At the vdW-DF-C09 level, Pt3TeSe4S [Cm] (remark: doubtful: it includes the strain energy of another functional's geometry) shows a Pt₃TeS₅–Pt₃TeSe₅ mixing energy (Cm endmembers as reference) of 5.809 meV/atom.